KLiPtF6 (No. 149) was studied in SevenNet-0 (machine-learned potential) (remark: without LO-TO splitting), where its highest-frequency Γ mode without LO–TO splitting equals 564 cm-1.

Within HISS, In6GaP4As3 (R3m) is found to have a computed energy gap of 1.09 eV.

AlNbO4 (aluminum niobate) (No. 65) was studied in SevenNet-l3i5+D3(BJ) (machine-learned potential), where its lowest Γ-point phonon frequency excluding acoustic modes (imaginary reported as negative) equals -68.54 cm-1.

Within DFT (r2SCAN), Zr3Ir2AgAl3 (P-62m) is found to have a volume per atom of 17.7 Å3/atom.